compound	system	functional	remark	¹⁷O QCC (C_Q) [MHz]
amorphous InGaZnO₄ quenched at 3 K/ps	O atom (bonded to 1 In, 1 Ga and 2 Zn; 2.56 Å from the defect) at an O vacancy (charge +2; the missing O was bonded to 2 Ga and 2 Zn; nearest metals Ga at 2.1 Å, Zn at 2.2 Å, Zn at 2.3 Å, Ga at 2.3 Å and In at 3.4 Å)	HSE06 on r2SCAN geometries	such values missed their lab check; a learned potential made the glass	-4.05